Simulation summary

Formula	Space group	Case	Theory	Ionization energy [eV]
PbCdSnTe$_3$	Imm2, no. 44	(100)-oriented surface, 8.8 Å film	HSEsol+SOC	4.71